Simulation summary

Formula; Case; Functional; Remark; E(layer 4, between dimer rows) − E(layer 9) [eV]
clean diamond(001)-2×1; neutral Al atom on C's site, 1.01 nm² cell; RPBE//r²SCAN+rVV10; "r2SCAN+rVV10 missed its lab check; a structure isn't fully relaxed; its electronic state is in doubt"; -2.04